Computed values

We ran PBEsol ΔSCF on HSE06 geometries on a Zr atom (bonded to 1 N at 1.95 Å and 6 O at 2.12 to 2.37 Å; bonded to the added N; 1.5 Å into the orthorhombic Hf0.5Zr0.5O2 from the interface) at an O vacancy with added N (charge -1; 0.8 Å into the orthorhombic Hf0.5Zr0.5O2 from the interface) in a stack of o-Hf₀.₅Zr₀.₅O₂(100)/a-SiO₂ heterostructure (remark: atoms' shifts narrowly missed their lab check; one small model of the interface; the alloy is an ordered stand-in) and found that its Zr 3d BE shift vs. the same atom without the defect is -0.92 eV, its initial-state component of the Zr 3d CLS vs. the same atom in the defect-free cell is -0.72 eV and its final-state relaxation contribution to the Zr 3d BE shift vs. the same atom with no defect is -0.20 eV. We ran optB88-vdW//rev-vdW-DF2 on the dissociation of adsorbed CH₃N to adsorbed CH₃ and N on Sc/Si-terminated ScSi(010) (unit cell with c < a < b) (remark: the same calculation in rev-vdW-DF2 missed its lab check) and found that its activation energy (E_a) relative to the adsorbed reactant state is 1.47 eV. We ran DFT-r2SCAN on interstitial B in α-quartz SiO2 (space group P3221) (net spin 0 μB at charge +3 and 1 μB at charge +2) (remark: one charge is never the lowest (negative U); an unsure charge correction) and found that its mass-weighted lattice relaxation ΔQ between the +3 and +2 charge states is 5.21 amu^½ Å and its largest atomic displacement between the +3 and +2 charge states is 0.84 Å. We ran ωB97M-V/SMD//B3LYP-D4 on NH₂O⁻-mediated Ge–Si bond scission in the SiGe model cluster GeH(SiH₃)₂-SiH₃ in water (3 further explicit waters, etchant at 1 mol/L, an alternative to the lowest path found, direct path with no adduct) (remark: this method missed its lab check; ωB97M-V's barriers for Ge and SiGe are far above those from measured etch rates) and found that its effective activation Gibbs energy at 25 °C (maximum rise above the lowest preceding minimum, reactants included) is 137.9 kJ mol⁻¹. We ran B3LYP-D4/C-PCM on the second transition state in the aqueous cleavage of the Si-N bond of Si(NHSiH3)(NH2)2-NH2 (a cluster model of silicon nitride) by H3PO4 with H3O⁺ (3 further explicit waters, etchant at 1 mol/L, its parts already together, associative path; at this point: Si-N breaks) and found that its Si–N_LG distance (LG: leaving group) is 2.930 Å and its imag. freq. (abs. value) is 96 1/cm. When amorphous Zr₄₁Si₁₁N₄₈ with one added Sb atom (relaxed from the largest voids, mean over sites) is calculated with PBEsol on r2SCAN geometries (remark: not checked against measurements; a learned potential made the glass), the E_sol (ref. bulk Sb) is 0.49 eV. When amorphous Ti₄₇N₃₃O₂₀ with one added La atom (relaxed from the largest voids, mean over sites) is calculated with RPBE on r2SCAN geometries (remark: the same calculation in r2SCAN missed its lab check; a learned potential made the glass; other atoms move most in some hops; the glass settled further at some sites; single hops understate the barrier to diffusion), the lowest hopping barrier (single jump) is 1.62 eV and the solution energy at the easiest hop's saddle against bulk La is 0.96 eV. When the reaction O-Co(C5H5)* + H2O → O-Co(OH)* + CpH (co-reactant's ligand exchange; following O-H* + CoCp2 → O-Co(C5H5)* + CpH; the grafted Co is bonded to one O and two OH of the surface) on hydroxyl-covered α-Al₂O₃(0001) surface bearing 15.3 bridging OH groups nm⁻² (1.37 nm² cell) is calculated with HSE06-D3(BJ)//r2SCAN+rVV10 (remark: r2SCAN+rVV10 missed its lab check on barriers; a higher saddle may lie on the way; the reference surface isn't in its lowest form; the reference surface relaxed to a lower form; the surface rearranged as it relaxed), the activation barrier from the adsorbed state is 1.24 eV, the TS energy vs. separated reactants is 0.59 eV, the reverse activation energy from the adsorbed products is 0.16 eV and the overall reaction barrier, maximum energy rise from any state to a subsequent state, including product desorption is 1.51 eV. We ran LAK with a full core hole on r2SCAN geometries on an O atom (neighbours Zn at 2.08 Å (which has 4 O), In at 2.09 Å (5 O), In at 2.17 Å (5 O), In at 2.37 Å (6 O)) in amorphous In-Zn oxide (In:Zn = 5:1) (defect-free, quenched sample 1, 1 eV broadening, energy scale calibrated to ZnO's measured peak) (remark: such values missed their lab check; a learned potential made the glass) and found that its leading-edge position of the O K-edge XAS at σ_abs = 0.25 Mb is 531.50 eV, its center of mass of the O K-edge XAS spectrum between 528 and 548 eV is 537.98 eV, its O K-edge XANES peak energy (peak 1 of 3) is 533.1 eV, its O K-edge absorption peak energy (2nd of 3 peaks) is 537.3 eV and its photon energy at the 3rd of 3 O K-edge absorption maxima is 545.8 eV. We ran RPBE on a single Re adatom on bare tetragonal W2N(001), of the β-Mo2N type (remark: the same calculation in r2SCAN+rVV10 missed its lab check on metal adatoms; the adatom is only metastable, as it can enter the surface; the adatom is metastable, as it's lower once it enters or rearranges the surface; functionals disagree on its spin; the surface is metastable, as it has a lower form) and found that its adatom adsorption energy, E_ads = E(slab+atom) − E(slab) − E(atom) is -4.887 eV. When the band of the antisymmetric Si-H stretch of SiH2 bonded to Cl and Si (one mode per cell) at the reacting site after the step SiH2Cl2(g) → SiH2Cl* + Cl* (at an adatom and the nearest rest atom (bare Si and bare Si)) on clean Si(111)-2×2 with adatoms (1.5 nm² cell) is calculated with r2SCAN+rVV10 (remark: not checked against measurements; the product may have lower forms), the infrared intensity per cell for polarization perpendicular to the surface is 0.0 km/mol. When Al lattice sites left vacant at random in cubic CoAl (space group Pm3̄m) (2.8 per 100 lattice sites, or 6% of the Al sites, begun with parallel moments, atoms at rest, averaged over directions) is calculated with PBEsol + Kubo-Greenwood (remark: the extrapolation to zero broadening is over 20% unsure), the spin-up residual resistivity (spin parallel to the initial moments) is 57 μΩ·cm and the single-spin-channel residual resistivity ρ_0 (spin antiparallel to the initial magnetisation) is 64 μΩ·cm. When the reaction Al(N(CH3)2)2(iPr-amd)* → Al(N(CH3)2)(iPr-amd)* + N(CH3)2* on Al-terminated Ni2Al3(10-11) (iPr-amd: N,N'-diisopropylacetamidinate) is calculated with rev-vdW-DF2 (remark: this method missed its lab check), the activation energy (E_a) relative to the adsorbed reactant state is 0.42 eV and the transition-state energy relative to the gas-phase reactant is -2.10 eV. We ran ωB97M-V/C-PCM//B3LYP-D4 with no outer waters on [TiO(C₆H₄O₂)(OH)₂]²⁻(aq) + C₆H₆O₂(aq) ⇌ [Ti(C₆H₄O₂)₂(OH)₂]²⁻(aq) + H₂O (ligand, in any protonation state: catecholate) (remark: not checked against measurements, and ωB97M-V/SMD's mean absolute error on binding constants is 9.3 log units) and found that its decimal logarithm of the equilibrium constant K at 25 °C is 11.6. When vacancy-mediated Cd diffusion in cubic RuAl (space group Pm3̄m) (on Ru's site, paired with a vacancy of Ru) is calculated with PBEsol on r2SCAN geometries (remark: not checked against measurements), the solute–vacancy binding energy (positive = attractive) is 0.22 eV. When the reaction Ni(iPr-dad)2* → Ni(iPr-dad)* + iPr-dad* on Ni/Si-terminated NiSi(111) precovered with 3.9 I per nm² (1.54 nm² cell, iPr-dad: 1,4-diisopropyl-1,4-diazabutadiene) is calculated with rev-vdW-DF2 (remark: a lower path may have been missed), the d_TS(Ni-N), breaking bond is 3.43 Å, the abs(ν_imag) at the TS, rigid slab is 104 1/cm, the Bader charge on the adsorbate in the transition state (net) is -0.81 e and the ΔZPE‡ (forward) is -0.10 eV. When the etch step (*Ge)2(*SiH)Ge• + CF3I(g) → (*Ge)2(*SiH)GeI + CF3(g) (the dangling bond taking I from CF3I) on (100)-oriented Si₀.₅Ge₀.₅ with a 2×1 surface whose dimer atoms each carry one H (1.22 nm² cell) is calculated with RPBE//r2SCAN+rVV10 (remark: not checked against measurements; one random arrangement of the alloy), the reactant adsorption energy (negative if bound) is 0.27 eV, the ΔE_rxn with reactants and products at infinite separation is -0.16 eV, the reaction energy from separated reactants to adsorbed products is -0.14 eV and the E_des of the gaseous product is -0.02 eV. When OH⁻-mediated Mo–O bond scission in the MoO₃ model cluster MoO₂(OH)-OMoO₂OH in water (3 further explicit waters, etchant at 1 mol/L, hydrolysis) is calculated with ωB97M-V/SMD//B3LYP-D4 (remark: this method missed its lab check; the change with temperature is unreliable; the metal has fewer neighbors than in many solids, so may react far more easily than its film; the metal may hold too few waters; ωB97M-V's barriers on metals are below measured ones; forms with a further bridge, which can be much lower, were left out), the effective activation Gibbs energy at 80 °C (maximum rise above the lowest preceding minimum, reactants included) is 30.4 kJ mol⁻¹ and the log10 of the Eyring rate constant per bond (s⁻¹) at 80 °C and 1 M etchant is 8.4. We ran DD-PBE0 on HSE06 geometries on the Hf-Hf pair (Hf_Y–Hf_Y) in bixbyite Y₂O₃ (charge -1, spin 1/2, on the Y site with 6 O at a mean 2.28 Å and the Y site with 6 O at a mean 2.28 Å, about C1 symmetry, nucleus: Y with 6 O at 2.27 to 2.39 Å, with the most spin) (remark: hardly checked against measurements for such a metal; the orbital term is left out, and may be large; the isotropic part lacks core polarization) and found that its isotropic part of the ⁸⁹Y hyperfine tensor is -36.5 MHz and its axial component b of the ⁸⁹Y hyperfine tensor (where A∥ = a + 2b) is -3.86 MHz. We ran PBEsol ΔSCF on r2SCAN+rVV10 geometries on a surface Ti atom (bonded to 5 N, and to Al of the adsorbate; 0.1 Å below the adsorbate-free surface's top heavy atom) beside the adsorbed product of the step AlEt3 → AlEt2* + Et* on bare TiN(100) (coverage 0.86 per nm²) (remark: its lab check passed, but had no case like this; its calibration, in a metal, may not carry over; the product may have lower forms) and found that its Ti 2p3/2 core-level binding energy relative to E_F (calibrated against one experimental peak) is 454.60 eV. When a single platinum adatom on copper (100) subjected to 3% in-plane biaxial compression is calculated with RPBE (remark: not checked against measurements), the activation energy for adatom hopping along the easiest direction is 0.820 eV and the exchange-mechanism migration barrier of the adatom at the surface is 0.851 eV. When a surface Pt atom (bonded to 9 Pt, and to Ru of the adsorbate; 0.8 Å below the adsorbate-free surface's top heavy atom) beside the adsorbed product of the step RuCp2 → C10H9Ru* + H* (RuCp2 dissociates at a C-H bond of a ring) on Pt(111), with a quarter layer of O in fcc hollows (2×2) (coverage 0.94 per nm²) is calculated with PBEsol ΔSCF on r2SCAN+rVV10 geometries (remark: its lab check passed, but had no case like this; the program warned about the relaxation's electronic state; the product may have lower forms), the Pt 4f7/2 core-level binding energy relative to E_F (calibrated against one experimental peak) is 70.82 eV and the Pt 4f7/2 CLS relative to the substrate component is -0.25 eV. We ran HSE06 ΔSCF on an N atom (bonded to 3 Si at 1.69 to 1.75 Å; 2.9 Å from the defect's centre; 3.6 Å into the amorphous Si2N2O from the interface) at an N vacancy (charge +1; 4.6 Å into the amorphous Si2N2O from the interface) in a stack of Si₂N₂O on (001)-oriented Si (remark: atoms' shifts narrowly missed their lab check; one small model of the interface) and found that its nitrogen 1s binding energy minus its average over the interior of the amorphous Si₂N₂O lacking the defect is 0.69 eV. We ran DFT-r2SCAN on vacancy-mediated K diffusion in cubic TiC (space group Fm3̄m) (on Ti's site, paired with a vacancy of Ti) (remark: this method missed its lab check; an upper bound; a lower path may be missing) and found that its E_a for diffusion at constant c_v is 0.34 eV.